Simulation summary

When Rh_4 on clean monoclinic WO3(001) (no reaction with the surface) is calculated with rev-vdW-DF2 (remark: the same calculation in r2SCAN+rVV10 missed its lab check), the energy change on going from the flat-lying to the heaped or upright form is 0.19 eV.
We ran PBEsol on a Rh-for-Zr substitution in rock-salt zirconium mononitride (remark: not checked against measurements) and found that its lowest eigenvalue of the elastic dipole tensor (positive for lattice expansion) is 1.5 eV, its P2, elastic dipole tensor eigenvalue with P1 ≤ P2 ≤ P3 (positive for expansion) is 1.5 eV and its largest principal value of the elastic dipole tensor (positive for lattice expansion) is 7.5 eV.